{"compound": "Rb2LiYF6", "space_group": "Fm-3m, cubic", "method": "r2SCAN", "volume [Å³/atom]": 15.5}
{"compound": "La2Ni4AlSi", "space_group": "P-3m1, trigonal", "method": "r2SCAN", "volume [Å³/atom]": 18.0}
{"compound": "K3CaPu2O6", "space_group": "C2/m, monoclinic", "method": "r2SCAN+U", "volume [Å³/atom]": 16.7}
{"compound": "FeB-type YPt", "space_group": "Pnma", "method": "r2SCAN", "volume [Å³/atom]": 22.1}
{"compound": "CaAg3Fe4O12", "space_group": "Im-3", "method": "r2SCAN+U", "volume [Å³/atom]": 10.7}
{"compound": "Cs2Sr3Cl8", "space_group": "C2/m", "method": "r2SCAN+rVV10", "volume [Å³/atom]": 38.8}
{"compound": "VPd14Ag", "space_group": "P4/mmm, tetragonal", "method": "r2SCAN", "volume [Å³/atom]": 14.9}
{"compound": "CaIn5Ga", "space_group": "P4/mmm, tetragonal", "method": "r2SCAN", "volume [Å³/atom]": 25.8}
{"compound": "Li2BaZrS4", "space_group": "I-42m, tetragonal", "method": "r2SCAN", "volume [Å³/atom]": 24.2}
{"compound": "ScMo6S8", "space_group": "R-3", "method": "r2SCAN", "volume [Å³/atom]": 17.7}
{"compound": "Ni3RhIr", "space_group": "P-1, triclinic", "method": "r2SCAN", "volume [Å³/atom]": 12.2}
{"compound": "MnPt3O6", "space_group": "Cmmm, orthorhombic", "method": "r2SCAN+U", "volume [Å³/atom]": 11.4}